DFT results

Calculations on AlGaSe3 (No. 155) with SCAN yield a calculated band gap of 0.24 eV.